Relaxed structures from a DFT study of interstitial B at the 1/2⟨110⟩ edge dislocation in Ag (Fm-3m)

They can include metastable forms and reference structures, such as a clean host or a free molecule. Learned potentials proposed many of the starting structures, and made any amorphous part.

The defect in the dipole's cell (Ag744B), relaxed in PBEsol with the first 496 atoms held:
745
Lattice="44.7243 0 0 0.0742 28.0606 2.4825 0 0 9.93" pbc="T T T"
Ag 2.851 1.278 0.74
Ag 17.828 1.309 0.727
Ag 5.831 1.37 0.713
Ag 8.823 1.406 0.7
Ag 11.834 1.407 0.698
Ag 14.84 1.382 0.706
Ag 21.371 8.113 0.733
Ag 38.652 0.923 0.821
Ag 41.619 1.02 0.801
Ag 44.594 1.149 0.772
Ag 2.205 8.219 0.763
Ag 18.615 8.267 0.823
Ag 4.942 8.344 0.886
Ag 15.89 8.344 0.969
Ag 7.666 8.354 1.034
Ag 10.408 8.318 1.119
Ag 13.159 8.323 1.093
Ag 7.291 3.689 1.427
Ag 10.323 3.689 1.405
Ag 13.361 3.683 1.412
Ag 16.388 3.652 1.448
Ag 22.384 3.413 1.539
Ag 1.283 3.509 1.516
Ag 19.396 3.549 1.497
Ag 4.277 3.631 1.471
Ag 34.165 10.188 1.512
Ag 36.99 10.206 1.524
Ag 39.812 10.262 1.542
Ag 34.188 3.17 1.587
Ag 37.128 3.201 1.586
Ag 40.073 3.27 1.574
Ag 43.03 3.377 1.551
Ag 22.903 10.407 1.585
Ag 42.62 10.367 1.566
Ag 0.684 10.513 1.605
Ag 20.121 10.562 1.635
Ag 39.712 17.345 1.584
Ag 3.462 10.659 1.667
Ag 6.243 10.733 1.748
Ag 17.342 10.686 1.708
Ag 42.49 17.479 1.653
Ag 0.55 17.631 1.697
Ag 3.353 17.748 1.724
Ag 6.171 17.817 1.743
Ag 14.646 17.824 1.748
Ag 9.02 10.729 1.817
Ag 11.79 10.718 1.832
Ag 14.562 10.723 1.789
Ag 8.997 17.844 1.758
Ag 11.822 17.844 1.761
Ag 8.808 5.973 2.09
Ag 11.844 5.965 2.076
Ag 14.892 5.957 2.115
Ag 17.975 5.896 2.209
Ag 5.738 5.956 2.161
Ag 41.464 5.625 2.344
Ag 23.972 5.651 2.331
Ag 44.409 5.737 2.311
Ag 21.005 5.773 2.288
Ag 2.676 5.865 2.253
Ag 29.819 5.511 2.363
Ag 32.726 5.492 2.366
Ag 35.631 5.503 2.367
Ag 38.542 5.545 2.361
Ag 26.904 5.562 2.354
Ag 38.371 12.588 2.378
Ag 41.173 12.672 2.41
Ag 43.964 12.809 2.443
Ag 7.437 27.154 2.445
Ag 10.408 27.176 2.444
Ag 13.383 27.163 2.445
Ag 2.026 12.96 2.481
Ag 18.78 12.996 2.5
Ag 4.818 13.067 2.527
Ag 40.976 19.775 2.482
Ag 40.269 26.726 2.541
Ag 43.249 26.849 2.509
Ag 1.503 26.981 2.479
Ag 4.472 27.089 2.455
Ag 16.354 27.112 2.452
Ag 7.614 13.105 2.576
Ag 10.404 13.104 2.605
Ag 13.193 13.098 2.594
Ag 15.985 13.076 2.55
Ag 43.745 19.926 2.555
Ag 1.839 20.052 2.575
Ag 4.688 20.14 2.578
Ag 7.549 20.188 2.581
Ag 10.413 20.203 2.584
Ag 13.275 20.193 2.583
Ag 16.134 20.155 2.579
Ag 1.36 1.215 3.238
Ag 4.34 1.331 3.207
Ag 19.32 1.252 3.226
Ag 7.325 1.394 3.187
Ag 10.328 1.41 3.181
Ag 13.339 1.399 3.183
Ag 16.335 1.353 3.197
Ag 31.307 7.837 3.17
Ag 34.17 7.833 3.171
Ag 25.595 7.933 3.179
Ag 28.447 7.867 3.174
Ag 37.033 7.854 3.174
Ag 39.893 7.911 3.177
Ag 22.768 8.042 3.195
Ag 42.737 8.008 3.181
Ag 0.821 8.142 3.21
Ag 39.749 14.986 3.238
Ag 37.169 0.891 3.308
Ag 40.134 0.966 3.295
Ag 43.105 1.082 3.269
Ag 19.987 8.192 3.252
Ag 3.578 8.291 3.299
Ag 42.539 15.107 3.282
Ag 0.601 15.26 3.319
Ag 17.251 8.322 3.375
Ag 6.304 8.363 3.445
Ag 3.395 15.386 3.351
Ag 17.415 15.407 3.36
Ag 6.198 15.457 3.383
Ag 9.004 15.478 3.409
Ag 11.808 15.476 3.415
Ag 14.612 15.46 3.395
Ag 0.195 22.325 3.434
Ag 3.134 22.431 3.405
Ag 6.052 22.502 3.391
Ag 8.961 22.537 3.387
Ag 11.866 22.54 3.388
Ag 14.774 22.515 3.392
Ag 14.527 8.338 3.522
Ag 41.941 22.197 3.485
Ag 9.034 8.334 3.572
Ag 11.785 8.315 3.603
Ag 5.781 3.67 3.93
Ag 8.806 3.692 3.894
Ag 11.843 3.686 3.887
Ag 14.876 3.675 3.91
Ag 41.549 3.32 4.047
Ag 44.516 3.442 4.017
Ag 20.892 3.481 4.002
Ag 2.778 3.575 3.977
Ag 17.894 3.609 3.955
Ag 32.752 10.188 3.993
Ag 35.578 10.193 3.999
Ag 38.402 10.228 4.015
Ag 24.3 10.341 4.05
Ag 41.218 10.309 4.035
Ag 35.658 3.181 4.069
Ag 38.599 3.23 4.064
Ag 44.016 10.436 4.065
Ag 21.511 10.482 4.09
Ag 2.073 10.59 4.115
Ag 41.101 17.405 4.104
Ag 18.733 10.634 4.151
Ag 4.852 10.708 4.189
Ag 15.952 10.715 4.233
Ag 43.88 17.557 4.16
Ag 1.949 17.695 4.195
Ag 4.76 17.789 4.216
Ag 7.584 17.835 4.234
Ag 10.41 17.846 4.244
Ag 13.234 17.837 4.239
Ag 16.056 17.802 4.22
Ag 43.327 24.556 4.23
Ag 1.575 24.684 4.197
Ag 4.529 24.784 4.176
Ag 7.472 24.844 4.168
Ag 16.298 24.805 4.175
Ag 10.412 24.866 4.168
Ag 13.353 24.854 4.169
Ag 7.633 10.738 4.27
Ag 10.406 10.721 4.314
Ag 13.175 10.72 4.3
Ag 40.337 24.427 4.273
Ag 16.433 5.937 4.64
Ag 7.278 5.972 4.6
Ag 10.327 5.968 4.559
Ag 13.363 5.963 4.571
Ag 19.499 5.839 4.736
Ag 4.199 5.92 4.693
Ag 28.363 5.532 4.842
Ag 31.273 5.498 4.847
Ag 34.178 5.494 4.849
Ag 37.086 5.52 4.848
Ag 25.441 5.602 4.827
Ag 40.001 5.581 4.837
Ag 22.495 5.708 4.795
Ag 42.932 5.678 4.812
Ag 1.173 5.801 4.769
Ag 36.968 12.568 4.845
Ag 39.773 12.623 4.877
Ag 42.57 12.736 4.909
Ag 0.633 12.886 4.944
Ag 2.988 27.04 4.948
Ag 5.954 27.127 4.931
Ag 14.869 27.143 4.93
Ag 17.839 27.069 4.942
Ag 8.922 27.17 4.926
Ag 11.896 27.174 4.927
Ag 20.174 12.93 4.96
Ag 3.421 13.022 4.986
Ag 17.383 13.045 5.007
Ag 6.216 13.094 5.035
Ag 42.354 19.851 5.01
Ag 38.779 26.68 5.037
Ag 41.759 26.784 5.008
Ag 44.739 26.916 4.976
Ag 9.01 13.107 5.078
Ag 11.798 13.101 5.087
Ag 14.588 13.092 5.058
Ag 0.425 19.994 5.052
Ag 3.261 20.101 5.06
Ag 6.118 20.168 5.062
Ag 8.981 20.199 5.065
Ag 11.844 20.201 5.067
Ag 14.705 20.178 5.064
Ag 44.594 1.149 5.736
Ag 2.851 1.278 5.705
Ag 17.828 1.309 5.692
Ag 5.831 1.37 5.678
Ag 8.823 1.406 5.665
Ag 11.834 1.407 5.663
Ag 14.84 1.382 5.671
Ag 29.877 7.848 5.654
Ag 32.739 7.832 5.652
Ag 35.602 7.84 5.655
Ag 27.019 7.895 5.659
Ag 38.464 7.878 5.658
Ag 24.177 7.982 5.667
Ag 41.318 7.954 5.66
Ag 21.371 8.113 5.698
Ag 44.147 8.07 5.673
Ag 2.206 8.219 5.728
Ag 38.352 14.95 5.695
Ag 41.145 15.039 5.744
Ag 38.651 0.923 5.786
Ag 41.619 1.02 5.766
Ag 18.615 8.267 5.788
Ag 43.932 15.184 5.784
Ag 1.997 15.329 5.818
Ag 4.796 15.429 5.849
Ag 4.942 8.344 5.851
Ag 15.89 8.344 5.934
Ag 16.013 15.44 5.86
Ag 7.601 15.472 5.88
Ag 10.407 15.479 5.898
Ag 13.21 15.471 5.89
Ag 43.437 22.262 5.939
Ag 1.668 22.382 5.9
Ag 4.594 22.471 5.879
Ag 7.507 22.523 5.871
Ag 10.414 22.542 5.87
Ag 13.32 22.531 5.872
Ag 16.231 22.489 5.879
Ag 7.666 8.354 5.999
Ag 40.428 22.137 6.005
Ag 10.408 8.318 6.084
Ag 13.159 8.323 6.058
Ag 4.277 3.631 6.436
Ag 7.291 3.689 6.392
Ag 10.324 3.689 6.37
Ag 13.361 3.683 6.378
Ag 16.388 3.652 6.413
Ag 40.073 3.27 6.54
Ag 22.384 3.413 6.504
Ag 43.03 3.377 6.516
Ag 1.283 3.509 6.481
Ag 19.396 3.549 6.462
Ag 34.165 10.188 6.477
Ag 36.99 10.206 6.489
Ag 39.812 10.262 6.507
Ag 42.62 10.367 6.531
Ag 39.712 17.345 6.549
Ag 34.188 3.17 6.552
Ag 37.128 3.201 6.55
Ag 22.903 10.407 6.55
Ag 0.684 10.512 6.57
Ag 20.121 10.562 6.6
Ag 3.462 10.659 6.632
Ag 42.49 17.479 6.618
Ag 8.942 24.859 6.65
Ag 6.243 10.733 6.713
Ag 17.343 10.687 6.673
Ag 0.55 17.631 6.662
Ag 3.353 17.748 6.689
Ag 6.171 17.817 6.708
Ag 8.997 17.844 6.723
Ag 11.822 17.844 6.725
Ag 14.646 17.824 6.713
Ag 41.834 24.489 6.733
Ag 0.092 24.622 6.695
Ag 3.054 24.738 6.667
Ag 6.001 24.819 6.653
Ag 14.825 24.834 6.654
Ag 11.883 24.864 6.651
Ag 9.02 10.73 6.781
Ag 11.79 10.718 6.797
Ag 14.563 10.723 6.754
Ag 11.843 5.965 7.041
Ag 5.738 5.956 7.126
Ag 8.807 5.973 7.055
Ag 14.893 5.957 7.08
Ag 2.676 5.865 7.218
Ag 17.974 5.896 7.174
Ag 29.819 5.511 7.328
Ag 32.726 5.492 7.331
Ag 35.631 5.503 7.332
Ag 38.542 5.546 7.326
Ag 26.904 5.562 7.319
Ag 41.464 5.625 7.309
Ag 23.972 5.651 7.296
Ag 44.409 5.737 7.276
Ag 21.005 5.773 7.252
Ag 38.371 12.589 7.343
Ag 41.173 12.673 7.375
Ag 43.964 12.809 7.408
Ag 2.026 12.96 7.446
Ag 40.976 19.775 7.447
Ag 1.503 26.981 7.444
Ag 4.472 27.089 7.42
Ag 16.354 27.112 7.416
Ag 7.437 27.154 7.41
Ag 10.408 27.176 7.409
Ag 13.383 27.163 7.411
Ag 18.78 12.996 7.465
Ag 4.818 13.067 7.492
Ag 7.614 13.105 7.541
Ag 15.985 13.076 7.515
Ag 43.745 19.926 7.52
Ag 1.839 20.052 7.54
Ag 4.688 20.14 7.543
Ag 7.549 20.188 7.546
Ag 10.413 20.203 7.549
Ag 13.275 20.193 7.548
Ag 16.134 20.155 7.544
Ag 40.269 26.726 7.506
Ag 43.249 26.849 7.474
Ag 10.404 13.104 7.57
Ag 13.192 13.098 7.559
Ag 10.327 1.41 8.146
Ag 13.339 1.398 8.148
Ag 31.307 7.837 8.135
Ag 34.17 7.833 8.136
Ag 25.595 7.933 8.144
Ag 28.447 7.867 8.139
Ag 37.033 7.854 8.139
Ag 39.893 7.911 8.141
Ag 42.737 8.008 8.146
Ag 43.105 1.082 8.234
Ag 1.36 1.215 8.203
Ag 4.34 1.331 8.172
Ag 19.32 1.252 8.191
Ag 7.325 1.394 8.152
Ag 16.335 1.353 8.162
Ag 22.768 8.043 8.16
Ag 0.821 8.142 8.175
Ag 19.987 8.192 8.217
Ag 39.749 14.986 8.203
Ag 42.539 15.107 8.247
Ag 37.169 0.891 8.273
Ag 40.134 0.966 8.26
Ag 3.578 8.291 8.264
Ag 17.251 8.322 8.34
Ag 0.601 15.26 8.284
Ag 3.395 15.386 8.316
Ag 17.414 15.407 8.325
Ag 6.198 15.457 8.348
Ag 6.304 8.363 8.41
Ag 9.004 15.478 8.374
Ag 11.808 15.476 8.38
Ag 14.612 15.46 8.36
Ag 41.941 22.198 8.45
Ag 0.196 22.325 8.399
Ag 3.134 22.43 8.37
Ag 6.052 22.502 8.356
Ag 8.961 22.537 8.352
Ag 11.866 22.54 8.353
Ag 14.774 22.515 8.357
Ag 9.034 8.333 8.537
Ag 14.527 8.338 8.487
Ag 11.785 8.315 8.568
Ag 2.778 3.575 8.942
Ag 17.894 3.609 8.92
Ag 5.782 3.67 8.895
Ag 8.805 3.692 8.86
Ag 11.843 3.686 8.852
Ag 14.877 3.675 8.874
Ag 35.658 3.181 9.034
Ag 38.599 3.23 9.029
Ag 41.55 3.319 9.012
Ag 44.516 3.442 8.982
Ag 20.893 3.481 8.967
Ag 32.752 10.188 8.958
Ag 35.578 10.193 8.964
Ag 38.402 10.228 8.98
Ag 24.3 10.341 9.015
Ag 41.218 10.309 9
Ag 44.016 10.436 9.03
Ag 21.51 10.483 9.055
Ag 2.073 10.59 9.08
Ag 18.732 10.634 9.116
Ag 41.101 17.405 9.068
Ag 43.88 17.557 9.124
Ag 4.529 24.783 9.141
Ag 7.472 24.844 9.133
Ag 16.298 24.805 9.14
Ag 10.413 24.866 9.133
Ag 13.353 24.854 9.134
Ag 4.852 10.708 9.154
Ag 7.633 10.737 9.235
Ag 15.952 10.715 9.198
Ag 1.949 17.695 9.159
Ag 4.761 17.789 9.18
Ag 7.584 17.835 9.198
Ag 10.41 17.847 9.208
Ag 13.234 17.837 9.203
Ag 16.056 17.802 9.184
Ag 40.337 24.427 9.238
Ag 43.327 24.556 9.195
Ag 1.575 24.684 9.162
Ag 10.405 10.721 9.279
Ag 13.175 10.721 9.265
Ag 10.328 5.968 9.524
Ag 13.363 5.963 9.535
Ag 16.434 5.937 9.606
Ag 7.278 5.973 9.566
Ag 1.173 5.801 9.734
Ag 19.5 5.839 9.701
Ag 4.199 5.92 9.658
Ag 28.363 5.532 9.807
Ag 31.273 5.498 9.812
Ag 34.178 5.494 9.814
Ag 37.086 5.52 9.813
Ag 25.441 5.602 9.792
Ag 40.001 5.581 9.802
Ag 22.495 5.708 9.76
Ag 42.932 5.678 9.777
Ag 36.968 12.568 9.81
Ag 39.773 12.623 9.842
Ag 42.57 12.736 9.874
Ag 0.633 12.886 9.909
Ag 20.174 12.93 9.925
Ag 44.739 26.916 9.94
Ag 2.988 27.04 9.912
Ag 5.954 27.127 9.895
Ag 14.869 27.143 9.894
Ag 17.839 27.069 9.906
Ag 8.921 27.17 9.89
Ag 11.896 27.174 9.892
Ag 3.421 13.022 9.951
Ag 17.383 13.045 9.972
Ag 6.216 13.094 10
Ag 9.01 13.106 10.043
Ag 14.588 13.092 10.023
Ag 42.354 19.851 9.974
Ag 0.425 19.994 10.016
Ag 3.261 20.101 10.024
Ag 6.118 20.168 10.026
Ag 8.981 20.199 10.029
Ag 11.844 20.201 10.031
Ag 14.705 20.178 10.028
Ag 38.779 26.68 10.001
Ag 41.759 26.784 9.972
Ag 11.798 13.101 10.052
Ag 29.877 7.848 10.619
Ag 32.739 7.832 10.617
Ag 35.602 7.84 10.62
Ag 27.019 7.895 10.624
Ag 38.464 7.878 10.623
Ag 24.177 7.982 10.632
Ag 41.318 7.954 10.625
Ag 44.147 8.07 10.638
Ag 38.352 14.95 10.66
Ag 41.145 15.039 10.708
Ag 43.932 15.184 10.748
Ag 1.997 15.329 10.782
Ag 4.796 15.429 10.813
Ag 16.014 15.439 10.824
Ag 7.601 15.472 10.844
Ag 4.595 22.471 10.843
Ag 7.507 22.523 10.835
Ag 10.414 22.542 10.834
Ag 13.32 22.531 10.836
Ag 16.231 22.489 10.843
Ag 10.406 15.479 10.862
Ag 13.21 15.471 10.854
Ag 43.437 22.262 10.903
Ag 1.668 22.382 10.864
Ag 40.428 22.137 10.969
Ag 3.054 24.739 11.631
Ag 6.002 24.819 11.617
Ag 14.825 24.834 11.618
Ag 8.943 24.859 11.614
Ag 11.883 24.864 11.615
Ag 41.834 24.489 11.697
Ag 0.092 24.622 11.659
Ag 26.773 0.943 0.806
Ag 29.737 0.879 0.816
Ag 32.715 0.867 0.823
Ag 35.687 0.874 0.826
Ag 23.797 1.057 0.787
Ag 20.814 1.188 0.757
Ag 28.519 10.216 1.528
Ag 31.341 10.192 1.512
Ag 28.305 3.214 1.58
Ag 31.245 3.176 1.584
Ag 25.356 3.295 1.565
Ag 25.702 10.283 1.552
Ag 25.797 17.317 1.566
Ag 23.035 17.509 1.637
Ag 20.258 17.662 1.686
Ag 17.459 17.766 1.722
Ag 32.761 19.725 2.169
Ag 35.515 19.678 2.229
Ag 29.993 19.751 2.218
Ag 32.761 12.556 2.338
Ag 27.193 19.56 2.291
Ag 27.155 12.595 2.386
Ag 29.96 12.56 2.352
Ag 35.565 12.557 2.35
Ag 24.355 12.697 2.42
Ag 38.244 19.67 2.357
Ag 21.567 12.852 2.456
Ag 24.509 19.805 2.459
Ag 21.767 19.962 2.536
Ag 28.279 26.654 2.54
Ag 25.288 26.761 2.521
Ag 22.306 26.889 2.493
Ag 19.326 27.017 2.469
Ag 18.966 20.08 2.565
Ag 31.292 26.639 2.566
Ag 34.299 26.63 2.572
Ag 37.294 26.652 2.567
B 28.368 21.133 3.144
Ag 28.583 14.927 3.192
Ag 31.374 14.933 3.152
Ag 34.16 14.926 3.155
Ag 36.953 14.928 3.189
Ag 25.784 14.989 3.242
Ag 28.254 0.899 3.296
Ag 31.215 0.861 3.301
Ag 34.215 0.883 3.317
Ag 25.292 0.989 3.279
Ag 22.304 1.124 3.258
Ag 22.996 15.143 3.279
Ag 20.21 15.297 3.319
Ag 20.61 22.364 3.423
Ag 17.685 22.457 3.401
Ag 26.458 22.125 3.502
Ag 23.551 22.244 3.458
Ag 38.911 22.088 3.568
Ag 32.901 22.081 3.696
Ag 35.865 22.054 3.655
Ag 30.072 22.187 3.778
Ag 32.77 17.315 3.926
Ag 23.875 3.348 4.035
Ag 27.108 10.243 4.024
Ag 29.929 10.2 4.002
Ag 27.215 17.288 4.03
Ag 30.002 17.295 3.952
Ag 35.542 17.291 3.957
Ag 38.321 17.305 4.028
Ag 26.832 3.247 4.056
Ag 29.774 3.187 4.066
Ag 32.712 3.168 4.067
Ag 24.437 17.434 4.09
Ag 21.658 17.596 4.147
Ag 18.865 17.722 4.187
Ag 22.204 24.605 4.218
Ag 19.245 24.721 4.19
Ag 28.219 24.324 4.259
Ag 37.348 24.353 4.324
Ag 25.179 24.479 4.257
Ag 31.404 24.436 4.391
Ag 34.36 24.364 4.361
Ag 31.416 19.715 4.674
Ag 34.158 19.698 4.672
Ag 31.359 12.559 4.825
Ag 34.163 12.553 4.824
Ag 28.661 19.638 4.769
Ag 36.887 19.662 4.772
Ag 25.755 12.643 4.888
Ag 28.556 12.575 4.852
Ag 22.96 12.775 4.919
Ag 25.92 19.726 4.893
Ag 39.609 19.708 4.907
Ag 23.176 19.893 4.989
Ag 20.384 20.028 5.037
Ag 29.765 26.625 5.025
Ag 26.793 26.688 5.006
Ag 23.79 26.83 4.995
Ag 20.81 26.961 4.965
Ag 17.555 20.122 5.055
Ag 35.812 26.646 5.06
Ag 32.838 26.675 5.074
Ag 32.765 14.929 5.631
Ag 23.801 1.051 5.75
Ag 20.812 1.19 5.725
Ag 29.977 14.933 5.653
Ag 35.556 14.922 5.651
Ag 27.185 14.961 5.704
Ag 24.391 15.07 5.742
Ag 26.774 0.939 5.772
Ag 29.738 0.872 5.784
Ag 32.709 0.855 5.785
Ag 35.693 0.878 5.798
Ag 21.604 15.225 5.78
Ag 18.812 15.358 5.821
Ag 22.092 22.303 5.924
Ag 19.148 22.414 5.893
Ag 28.196 22.07 6.035
Ag 25.093 22.175 5.993
Ag 37.377 22.062 6.103
Ag 31.371 22.076 6.246
Ag 34.347 22.059 6.176
Ag 31.383 17.315 6.414
Ag 34.155 17.3 6.417
Ag 28.305 3.213 6.543
Ag 31.245 3.173 6.547
Ag 25.356 3.293 6.528
Ag 28.518 10.218 6.495
Ag 31.34 10.193 6.478
Ag 25.702 10.286 6.519
Ag 28.612 17.309 6.475
Ag 36.931 17.289 6.473
Ag 25.829 17.368 6.546
Ag 23.05 17.517 6.6
Ag 20.264 17.663 6.649
Ag 17.462 17.766 6.686
Ag 26.731 24.393 6.737
Ag 23.704 24.532 6.718
Ag 20.727 24.663 6.686
Ag 17.77 24.767 6.664
Ag 29.751 24.331 6.773
Ag 35.845 24.347 6.831
Ag 38.844 24.38 6.783
Ag 32.845 24.365 6.863
Ag 32.783 19.705 7.143
Ag 30.029 19.702 7.18
Ag 35.525 19.675 7.196
Ag 29.958 12.568 7.318
Ag 32.761 12.555 7.303
Ag 35.566 12.555 7.315
Ag 27.293 19.692 7.303
Ag 38.248 19.669 7.323
Ag 27.156 12.607 7.353
Ag 24.356 12.705 7.384
Ag 21.566 12.852 7.419
Ag 24.555 19.807 7.418
Ag 19.323 27.018 7.436
Ag 21.786 19.96 7.498
Ag 18.973 20.079 7.529
Ag 31.276 26.619 7.517
Ag 25.3 26.749 7.48
Ag 28.285 26.651 7.508
Ag 37.299 26.654 7.536
Ag 22.303 26.891 7.462
Ag 34.316 26.64 7.552
Ag 31.372 14.935 8.118
Ag 34.16 14.922 8.119
Ag 25.287 0.994 8.245
Ag 22.308 1.119 8.219
Ag 28.582 14.948 8.16
Ag 36.953 14.929 8.154
Ag 25.786 15.009 8.206
Ag 22.994 15.141 8.241
Ag 28.256 0.903 8.262
Ag 31.225 0.863 8.267
Ag 34.198 0.86 8.271
Ag 20.208 15.295 8.282
Ag 23.586 22.23 8.419
Ag 20.617 22.359 8.385
Ag 17.687 22.456 8.366
Ag 26.673 22.119 8.505
Ag 38.909 22.089 8.534
Ag 29.727 22.072 8.614
Ag 35.85 22.054 8.625
Ag 32.829 22.062 8.679
Ag 29.998 17.308 8.924
Ag 32.769 17.308 8.892
Ag 35.54 17.291 8.923
Ag 26.832 3.25 9.02
Ag 29.776 3.19 9.029
Ag 32.716 3.169 9.031
Ag 23.874 3.35 9
Ag 27.109 10.246 8.988
Ag 29.93 10.203 8.966
Ag 27.214 17.323 8.998
Ag 38.321 17.306 8.993
Ag 24.427 17.427 9.052
Ag 21.653 17.591 9.109
Ag 18.863 17.721 9.151
Ag 25.218 24.454 9.197
Ag 22.218 24.593 9.18
Ag 19.248 24.717 9.155
Ag 31.27 24.339 9.29
Ag 34.33 24.344 9.327
Ag 28.238 24.365 9.264
Ag 37.343 24.351 9.291
Ag 31.389 19.715 9.624
Ag 34.148 19.695 9.637
Ag 28.644 19.683 9.707
Ag 36.884 19.663 9.737
Ag 25.755 12.642 9.849
Ag 28.559 12.579 9.815
Ag 31.361 12.562 9.789
Ag 34.163 12.554 9.789
Ag 25.902 19.728 9.822
Ag 22.957 12.766 9.881
Ag 39.609 19.708 9.873
Ag 23.165 19.884 9.947
Ag 20.815 26.955 9.929
Ag 20.379 20.023 9.999
Ag 17.553 20.121 10.018
Ag 29.781 26.634 10.004
Ag 32.785 26.62 10.011
Ag 35.801 26.635 10.025
Ag 26.786 26.701 9.977
Ag 23.803 26.816 9.951
Ag 29.983 14.935 10.619
Ag 32.766 14.936 10.598
Ag 35.556 14.922 10.617
Ag 24.38 15.046 10.702
Ag 27.184 14.951 10.664
Ag 21.6 15.221 10.745
Ag 18.812 15.358 10.786
Ag 25.058 22.164 10.9
Ag 22.087 22.297 10.88
Ag 19.149 22.411 10.856
Ag 28.19 22.102 11.063
Ag 31.317 22.081 11.108
Ag 34.34 22.058 11.127
Ag 37.378 22.062 11.064
Ag 28.613 17.285 11.433
Ag 31.379 17.341 11.385
Ag 34.154 17.304 11.384
Ag 36.93 17.29 11.438
Ag 20.731 24.66 11.648
Ag 17.771 24.766 11.628
Ag 26.689 24.413 11.702
Ag 38.844 24.381 11.747
Ag 23.708 24.526 11.674
Ag 32.811 24.349 11.797
Ag 35.838 24.343 11.79
Ag 29.784 24.355 11.777
